Calculated properties

Task: estimate the DFT (PBEsol) result for Y₃ScO₆ [No. 148].
Answer: onset of the high-absorption region (α ≥ 10/μm) 5.001 eV, reflectivity at 589 nm 13.19 %, index of refraction at 589 nm 2.141, optical constant k at λ = 589 nm 0.000, index of refraction at 193 nm 2.599 and optical constant k at λ = 193 nm 1.171

Task: estimate the HSE06 hybrid DFT result for a neutral Ga-on-Al antisite in InGaAl2P4 [I-42m] (40-atom cell, from the pure elements) (remark: doubtful: it includes the strain energy of another functional's geometry).
Answer: energy of formation 0.46 eV

Task: estimate the DFT-LDA result for a neutral missing Ga atom (next to 1 N) in Ga₂AlN₂P [No. 156] (24-atom cell, μi = μi(pure element)) (remark: doubtful: it includes the strain energy of another functional's geometry).
Answer: energy of formation 1.28 eV

Task: estimate the r2SCAN+D3(BJ) result for O substituting for F (site 2 of 3) in FrY2F7 [Cmmm] (1 in 21).
Answer: computed width of the largest electronic gap close to EF 4.522 eV and computed E_gap (HOMO-LUMO) 1.953 eV

Q: What does DFT-LDA give for a 2D form of NbSe₂Cl₂ [No. 2] (number of layers: 2)?
A: The ionisation energy is 5.42 eV.

Task: estimate the PBEsol+DMFT result for Co₂NiPtCu₆ [No. 6].
Answer: largest long-lived d-shell local moment in the paramagnetic state 1.148 Bohr magnetons, highest instantaneous on-site magnetic moment of the d electrons 1.716 Bohr magnetons and ratio of the quasiparticle effective mass to the band mass 2.899

Q: What does DFT (PBEsol) give for Sn incorporated on the Al sublattice in InGa₄AlSb₆ [No. 6] (1-in-4 replacement) (remark: doubtful)?
A: The substitution energy E_sub is 0.53 eV.

Task: estimate the DFT (PBEsol) result for a (10-10) thin film of ScAuSn (around 8 Å in thickness, indices relative to the ordered structure's axes).
Answer: DOS within ~0.2 eV of EF 0.681 states/eV per atom

Task: estimate the MACE-MPA-0 (machine-learned potential) result for Sc₆HfZrO₂ [No. 8].
Answer: formation energy per atom -1.23 eV/atom

Q: What does r2SCAN+rVV10 give for neutral Ag on the Cr site in CrAg₇ [No. 225] (periodic cell with 32 atoms)?
A: The DOS within ~0.4 eV of EF is 0.283 states/eV per atom, the spin polarization near the Fermi level is -4.52 %, the total spin moment ms of the cell is 13.5 Bohr magnetons and the maximum local spin moment is 4.153 Bohr magnetons.

Task: estimate the r2SCAN+rVV10 result for SrInAlTe₄ [No. 125] (remark: doubtful: it includes the strain energy of another functional's geometry).
Answer: formation energy per atom -0.95 eV/atom

Q: What does HSE06 hybrid DFT give for Ga incorporated on the Co sublattice in C15 NbCo₂ (1-in-16 replacement)?
A: The DOS within ~0.4 eV of EF is 0.770 states/eV per atom.

Q: What does DFT (PBEsol) give for Co₁₁Pb₄Si [No. 221]?
A: The density is 11.73 g cm⁻³, the average distance from each atom to its closest neighbor is 2.551 Å, the a-axis lattice constant is 5.972 Å, the average distance from Si to its 8 nearest neighbors is 2.515 Å and the average distance from Pb to its 8 nearest neighbors is 2.587 Å.

Task: estimate the DFT (PBEsol) result for a (110)-oriented surface of VRuIrGa [No. 216] (6.4 Å thick layer).
Answer: γ_surf 2.12 J/m^2

Q: What does r2SCAN meta-GGA give for As incorporated on the Te sublattice (next to 4 Hg) in Mg₃Hg₂ZnTe₆ [No. 156] (1-in-18 replacement) (remark: doubtful: the moment doesn't fit the electron count, so bands are partly filled on this k-mesh)?
A: The total spin moment ms of the cell is 0.556 Bohr magnetons and the maximum local spin moment is 0.062 Bohr magnetons.

Task: estimate the DFT (PBEsol) result for a neutral As vacancy (next to 4 Al) in Ga3Al2As3Sb2 [Imm2] (30-atom cell, from the pure elements).
Answer: energy of formation 3.58 eV

Task: estimate the PBEsol+D3(BJ) result for Mg₂Al₂Se₃Te₂ [No. 164].
Answer: elastic stiffness c13 20.28 GPa, elastic stiffness c33 76.85 GPa, elastic stiffness c44 17.27 GPa and Hill-averaged Poisson ratio 0.274

Q: What does r2SCAN meta-GGA give for a neutral missing W atom (14-fold site) in WMoCr [No. 156] (periodic cell with 36 atoms)?
A: The DOS within ~0.4 eV of EF is 0.661 states/eV per atom.

Task: estimate the HSE06 hybrid DFT result for a (100)-oriented surface of Hg₅Se₂Te₃ [No. 119] (6.8 Å thick layer).
Answer: electron affinity 4.26 eV

Q: What does DFT (PBEsol) give for a (100)-oriented surface of In₃GaAlSb₅ [No. 44] (4.5 Å thick layer)?
A: The electron affinity is 3.94 eV.

Task: estimate the DFT (PBEsol) result for a neutral missing H atom in BaGaGeH [No. 156] (36-atom cell, μi = μi(pure element)).
Answer: energy of formation 0.57 eV

Q: What does optB88-vdW give for LiO₈ [No. 2]?
A: The DOS within ~0.4 eV of EF is 0.312 states/eV per atom.

Q: What does r2SCAN meta-GGA give for a (0001)-oriented surface of ilmenite-type zinc metastannate (9.4 Å thick layer)?
A: The ionisation energy is 7.06 eV.

Q: What does optB88-vdW give for neutral Y on the Mg site (next to 10 Mg and 2 Y) in Mg₁₄YSn [No. 187] (periodic cell with 32 atoms)?
A: The DOS within ~0.4 eV of EF is 0.570 states/eV per atom.